DFT results

formula  symmetry  case  functional  result
Ba2ZrS4  I4/mmm  start: r²SCAN  G₀W₀@r2SCAN  least direct gap by G0W0 from r2SCAN 1.97 eV; excess of the least direct gap over the band gap by G0W0 from r2SCAN 0.19 eV
MgAg7  R-3m  -  r2SCAN meta-GGA  net magnetic moment 0.0 μB per atom
radium zinc chloride (RaZnCl4)  I4_1/a  -  r2SCAN+rVV10  calculated band gap 5.1 eV
barium bismuth oxide (Ba2Bi2O5)  P2_1/c  -  G₀W₀@r2SCAN (with r2SCAN's spin-orbit coupling added)  calculated excess of the least direct gap over the band gap by G0W0 with spin-orbit coupling 0.06 eV